crystal; space group; case; functional; remark; electron affinity (EA) [eV]; observed
GaInSe2; No. 164; sheet, 4 layers; DFT (LDA); -; 5.12; -
Sb4S3Te3; No. 8; sheet, 1 layer; DFT (LDA); doubtful; 5.22; -
SiO2; Pna21; (100) surface, 5.1 Å film; DFT-PBE; -; 2.86; SiO2 (amorphous): electron affinity = 0.9 eV (300 K, approximate)
cubic strontium difluoride(311); -; 10.4 Å film; DFT-PBEsol; -; 1.46; -
NaNbO3; -; (10-11) film, about 9 Å thick, with S for the outermost O; HSE06@PBE; -; 2.86; -
rock-salt ZnO; Fm-3m; (001) surface, 4.3 Å film; HSE06@PBE; -; 4.03; ZnO (P63mc): electron affinity = 4.3 eV (quoted as conduction band energy)
Be2CaCS(11-20); No. 156; 6.9 Å film; DFT-PBE; -; 1.54; -
ZrHf2Se4S2; -; sheet; HSE06@PBE; -; 4.67; -